Formula, Symmetry, Theory, Enthalpy of formation [eV/atom]
Rb7Pt6Sb4, R-3m, r2SCAN+rVV10, -0.40
Rh2TiAl, Fm-3m, PBEsol, -0.98